Simulation summary

According to PET-MAD-S 1.6 (machine-learned potential), GaInSbAs [#9] has an atomic volume of 28.5 Å3/atom. According to mBEEF, Cd5S4Se [#160] has an atomic volume of 26.5 Å3/atom. At the SCAN level, Ni2LuB2C [#139] (+1.5% uniaxial deformation along [001]) shows a D(E) averaged from about 0.2 eV below to about 0.2 eV above EF of 0.485 states/eV per atom, an energy difference ΔE with respect to the unstrained lattice of 2.413 meV per atom and a uniaxial stress σ (positive in tension) of 4.920 GPa. At the DFT (PBEsol) level, HgMg3Te4 [#215] shows an atomic volume of 33.6 Å3/atom. At the AM05 level, Ba4TeSe3 [R-3m] shows an electron effective mass m* of 0.41 m₀. According to MACE-MPA-0 (machine-learned potential), double perovskite NbLa2LiO6 ((001) biaxial strain, ε = -1%) has an atomic volume of 13.2 Å3/atom. According to DFT (PBEsol), Zr5SiN8 [#166] has an electron effective mass m* of 0.33 m₀. At the DFT (PBEsol) level, CdBeMg2S4 [#160] shows a theoretical direct band gap of 2.102 eV. Experiment gives unstrained AlN (wurtzite, P63mc) a band gap of 6.2 eV (300 K, direct). At the rSCAN level, AlN [#160] (-0.8% uniaxial deformation along [0001]) shows a theoretical electronic band gap of 4.44 eV. According to DFT-LDA, ScY2Si6 [#191] has a theoretical electronic band gap of 0.00 eV. According to hybrid DFT (HSE06), Mg2PtZn [P4/mmm] has a theoretical electronic band gap of 0.00 eV. At the DFT (PBEsol) level, ScGa2AlN4 [P2/m] (remark: doubtful) shows a harmonic average of the effective mass of holes over crystal directions of 0.593 m₀. At the DFT (PBEsol) level, NbTiY2Ge2 [#115] shows a softest optical mode frequency at q = 0 (negative if unstable) of 109.4 cm^-1. According to SevenNet-0+D3(BJ) (machine-learned potential), AlAgCl3Br [#1] has a ΔEf of -1.26 eV atom⁻¹. At the DFT (PBEsol) level, Ba2K2AsP [#115] shows an electron effective mass m* of 0.25 m₀. According to DFT (r2SCAN), RuTi2ScN [#140] has a D(E) averaged from about 0.2 eV below to about 0.2 eV above EF of 0.893 states/eV per atom.